Computed values

formula & space group & case & theory & remark & defect formation energy [eV] \\
\hline
Nb$_2$CN & Imma, no. 74 & neutral vacancy on the C sublattice (V$_{\mathrm{C}}$) (site 2 of 2), 32-atom cell, μ$_i$ = μ$_i$(pure element) & SCAN & doubtful: it includes the strain energy of another functional's geometry & -0.27 \\
MnCoSb6 & C2/m & neutral Mn vacancy, 32-atom cell, from the pure elements & DFT-PBEsol & - & 1.13 \\
TaNbP2 & Imm2 & neutral Nb-on-Ta antisite, 32-atom cell, from the pure elements & DFT-PBEsol & - & -0.14 \\
TiWN & P3m1 & neutral W vacancy, 27-atom cell, from the pure elements & MACE-MPA-0 (machine-learned potential) & - & 1.67 \\